Calculated properties

Al2TeS2 (space group I4_1md, #109)
functional: G₀W₀@r2SCAN (with r2SCAN's spin-orbit coupling added)
calculated lowest direct energy gap at the G0W0 level including spin–orbit interaction: 4.23 eV
calculated E_g,dir − E_g (G0W0+SOC): 0.09 eV

titanium nitride (Ti6N) (space group P-31m, #162), interstitial P
functional: r2SCAN
P binding energy (one added atom): 1.35 eV
V(host + one P atom) − V(host): 18.0 Å3
P-induced change in net cell magnetic moment (one atom added): 0.00 μ_B

Th4GeAs3 (space group Pm-3m, #221)
functional: r2SCAN+rVV10
V/N: 27.2 Å³ per atom

CaY2O (space group R-3m), (11-26) surface
functional: r2SCAN
workfunction: 2.82 eV